DFT-HSE06 gives interstitial Mo in ZrO2 (space group P42/nmc) a charge-state transition level (+5/+6) referenced to the VBM of 2.07 eV, a charge-state transition level (+5/+6) under the CBM of 3.65 eV, a charge-state transition level (+4/+5) referenced to the VBM of 2.32 eV, a charge-state transition level (+4/+5) under the CBM of 3.39 eV, a charge-state transition level (+3/+4) referenced to the VBM of 2.50 eV and a charge-state transition level (+3/+4) under the CBM of 3.21 eV.
DFT-HSE06 gives Hg1 Mg1 Te2(10-14) (space group R3m) (terminated by half a layer of MgHg over 2 Te, from the bulk band edges) an electron affinity of 4.93 eV.
r²SCAN+rVV10 gives Se1 Te1 Ti1 (space group P3m1) a N(E_F) with SOC of 0.35 per eV per atom.
r²SCAN with HSE06 band edges gives a Mn atom occupying a Mg lattice site (Mn_Mg) in Mg1 Mo1 O6 Sr2 (space group I4/m) a charge-state transition level (+1/+2) referenced to the VBM of 2.91 eV, a charge-state transition level (+1/+2) under the CBM of 0.63 eV, a charge-state transition level (0/+1) referenced to the VBM of 2.99 eV and a charge-state transition level (0/+1) under the CBM of 0.55 eV.
DFT-HSE06 gives Ag1 Cl1 O4 Pb4(001) (space group P4/n) (terminated by half a layer of Cl over 4 Pb, from the bulk band edges) a valence band maximum below the vacuum level of 5.99 eV.
r²SCAN+rVV10 predicts that Pb1 S4 Yb2(110) (space group Pnma) (terminated by half a layer of S over YbS, YbS, Pb₂S₂, YbS, YbS and 2 S) has a m_loc of the uppermost Yb sites of 0.33 μB.
r²SCAN with HSE06 band edges gives antisite Sr on the Bi sublattice (Sr_Bi) in Bi2 O9 Sr4 (space group P2₁/c) (Wyckoff site 2b, x = 0.5, y = 0, z = 0, at equilibrium with the host's decomposition phases) (remark: further charges may be stable) a defect formation enthalpy with the Fermi energy at midgap of 3.37 eV.
r²SCAN+rVV10 gives Au2 Si1 Sr1 Te4(001) (space group I222) (terminated by 2 Te over SrAu₂Si) a scalar surface stress ½ Tr f (positive if tensile) of 0.6 N/m.